{"formula": "InNb₂F₁₁", "sg": "#72", "xc": "r²SCAN", "first-neighbor distance r(Nb–F) [Å]": 1.88, "first-neighbor distance r(In–F) [Å]": 2.71}
{"formula": "Sr₃P₂S₈", "sg": "#164", "xc": "r²SCAN", "first-neighbor distance r(P–S) [Å]": 2.00, "first-neighbor distance r(Sr–S) [Å]": 2.90}
{"formula": "Ni₂AlGe₃", "sg": "#20", "xc": "r²SCAN", "first-neighbor distance r(Ni–Ge) [Å]": 2.44, "first-neighbor distance r(Ni–Al) [Å]": 2.45}
{"formula": "V₆MoGe", "sg": "#65", "xc": "r²SCAN", "first-neighbor distance r(V–Mo) [Å]": 2.55, "first-neighbor distance r(V–V) [Å]": 2.58, "first-neighbor distance r(V–Ge) [Å]": 2.61}
{"formula": "K₄ThSe₄", "sg": "#12", "xc": "r²SCAN+rVV10", "first-neighbor distance r(Th–Se) [Å]": 2.89, "first-neighbor distance r(K–Se) [Å]": 3.16}
{"formula": "YNi₄Zn₈", "sg": "#139", "xc": "r²SCAN", "first-neighbor distance r(Ni–Zn) [Å]": 2.46, "first-neighbor distance r(Y–Zn) [Å]": 2.91}
{"formula": "CoMn₄O₈", "sg": "#12", "xc": "r²SCAN+U", "first-neighbor distance r(Mn–O) [Å]": 1.90, "first-neighbor distance r(Co–O) [Å]": 1.92}
{"formula": "Li₃Cr₂PuSe₆", "sg": "#12", "xc": "r²SCAN", "first-neighbor distance r(Cr–Se) [Å]": 2.59, "first-neighbor distance r(Li–Se) [Å]": 2.60, "first-neighbor distance r(Pu–Se) [Å]": 2.85}
{"formula": "C₃H₄N₃ORbS₃", "sg": "#2", "xc": "r²SCAN+rVV10", "first-neighbor distance r(O–H) [Å]": 0.97, "first-neighbor distance r(N–H) [Å]": 1.03, "first-neighbor distance r(C–N) [Å]": 1.34, "first-neighbor distance r(C–S) [Å]": 1.66, "first-neighbor distance r(Rb–O) [Å]": 2.83}
{"formula": "Ba₂InSbO", "sg": "#11", "xc": "r²SCAN+rVV10", "first-neighbor distance r(In–O) [Å]": 2.16, "first-neighbor distance r(Ba–O) [Å]": 2.46, "first-neighbor distance r(In–Sb) [Å]": 3.01}
{"formula": "CsAuTiSe3", "sg": "C2/m", "xc": "r²SCAN+rVV10", "first-neighbor distance r(Ti–Se) [Å]": 2.38, "first-neighbor distance r(Au–Se) [Å]": 2.43, "first-neighbor distance r(Cs–Se) [Å]": 3.72}
{"formula": "ordered Cs₁.₅K₀.₅TeO₄", "sg": "#164", "xc": "r²SCAN", "first-neighbor distance r(Te–O) [Å]": 1.81, "first-neighbor distance r(K–O) [Å]": 2.70, "first-neighbor distance r(Cs–O) [Å]": 2.85}